First-principles data

Q: What does rev-vdW-DF2 give for CH3NC(CH2)NCH_ads on ruthenium (10-11)?
A: The d(C_ads–Ru_surf), shortest is 2.05 angstrom, the d(N_ads–Ru_surf), shortest is 2.04 angstrom, the largest C-N bond length inside the adsorbate is 1.48 angstrom and the d_C–C of the adsorbed species is 1.43 angstrom.